First-principles data

Task: estimate the r2SCAN result for CuZr [Cm] (-0.5% equibiaxial strain in (001)).
Answer: volume 17 Å³/atom

Q: What does PBEsol give for Au6GaAlCl12 [R-3m]?
A: The density is 6.193 g/cm³, the mean distance to the nearest neighbour is 2.426 Å, the lattice constant a is 8.232 Å, the lattice constant c is 23.36 Å and the mean distance from the Cl site to its first shell of neighbours is 2.340 Å.

Q: What does r2SCAN give for PdAs [Cmc21] (remark: doubtful: it includes the strain energy of another functional's geometry)?
A: The formation energy is -0.3 eV/atom.

Q: What does LDA give for rhombohedral Sb [R-3m] (-1.2% equibiaxial strain in (0001)) (remark: doubtful: the k-mesh, or the interpolation on it, may be too coarse)?
A: The density of states within about 0.2 eV of the Fermi level is 0.117 states/eV per atom.